Computed values

compound & symmetry & system & theory & mean transverse strain [%] \\
\hline
MgNbVO2F8 & Cm & +1.2% uniaxial strain along [100] & r²SCAN+D3(BJ) & -0.311 \\
MnAgZnIn & P4mm & -1.5% uniaxial strain along [110] & r²SCAN & 0.437 \\